Simulation summary

Formula & Symmetry & Method & Formation energy referenced to the Pm$\bar{3}$m phases of FrAt and CsAt [meV per atom] \\
\hline
FrCsAt2 & P4/mmm & SCAN+rVV10 & 1.003 \\